Simulation summary

## SmPt2Ge2 (P4/nmm, no. 129)
r²SCAN results
permittivity at 633 nm (ε1): -4.5
permittivity at 633 nm (ε2): 13

## Ba2RhGa7 (P-4m2, no. 115)
r²SCAN results
permittivity at 633 nm (ε1): -9.2
permittivity at 633 nm (ε2): 24

## TiV4Cr (P4/mmm, no. 123)
r²SCAN results
permittivity at 633 nm (ε1): 4.1
permittivity at 633 nm (ε2): 23

## Sr3Ga3Si (C2/m, no. 12)
r²SCAN results
permittivity at 633 nm (ε1): 1.7
permittivity at 633 nm (ε2): 15

## IrBi2 (Pnnm)
r²SCAN+rVV10 results
permittivity at 633 nm (ε1): 12
permittivity at 633 nm (ε2): 19

## Mo2Mn3Fe (P63/mmc)
r²SCAN results
permittivity at 633 nm (ε1): 5.6
permittivity at 633 nm (ε2): 39

## RhGeSb (P21/c, no. 14)
r²SCAN results
permittivity at 633 nm (ε1): 8.3
permittivity at 633 nm (ε2): 14

## Pt2InSi2 (C2/m, no. 12)
r²SCAN results
permittivity at 633 nm (ε1): 10
permittivity at 633 nm (ε2): 19

## Sr2MgAu4In3 (P-4m2, no. 115)
r²SCAN results
permittivity at 633 nm (ε1): -13
permittivity at 633 nm (ε2): 14

## ZrTeSe2 (P21/m, no. 11)
r²SCAN+rVV10 results
permittivity at 633 nm (ε1): 7.4
permittivity at 633 nm (ε2): 12

## UIrB3 (P63/mmc)
r²SCAN results
permittivity at 633 nm (ε1): 9.0
permittivity at 633 nm (ε2): 22

## Pd6Pt2Sn (C2/m, no. 12)
r²SCAN results
permittivity at 633 nm (ε1): -13
permittivity at 633 nm (ε2): 20

## MgAu2Zn4 (R-3m, no. 166)
r²SCAN results
permittivity at 633 nm (ε1): -14
permittivity at 633 nm (ε2): 10

## AgNbTe2 (Cm, no. 8)
r²SCAN+rVV10 results
permittivity at 633 nm (ε1): 11
permittivity at 633 nm (ε2): 11

## B2 PdZn (Pm-3m)
r²SCAN results
permittivity at 633 nm (ε1): -6.8
permittivity at 633 nm (ε2): 7.8

## Ba2PdAu4Ge3 (P-4m2, no. 115)
r²SCAN results
permittivity at 633 nm (ε1): 4.6
permittivity at 633 nm (ε2): 18

## SrGa2Si2 (I4/mmm, no. 139)
r²SCAN results
permittivity at 633 nm (ε1): 3.4
permittivity at 633 nm (ε2): 20

## Ti2W (I4/mmm, no. 139)
r²SCAN results
permittivity at 633 nm (ε1): -1.8
permittivity at 633 nm (ε2): 22

## NiPd3Al4 (P4/mmm, no. 123)
r²SCAN results
permittivity at 633 nm (ε1): -4.6
permittivity at 633 nm (ε2): 3.7

## La2Mg5Ag5 (Pmmm)
r²SCAN results
permittivity at 633 nm (ε1): -12
permittivity at 633 nm (ε2): 12

## ScNiP (P21/m)
r²SCAN results
permittivity at 633 nm (ε1): 8.7
permittivity at 633 nm (ε2): 21

## SrLaPdPt (Amm2, no. 38)
r²SCAN results
permittivity at 633 nm (ε1): 0.30
permittivity at 633 nm (ε2): 13

## W2MnB2 (Immm, no. 71)
r²SCAN results
permittivity at 633 nm (ε1): 1.2
permittivity at 633 nm (ε2): 26

## ErPdAl (Pnma, no. 62)
r²SCAN results
permittivity at 633 nm (ε1): -3.9
permittivity at 633 nm (ε2): 18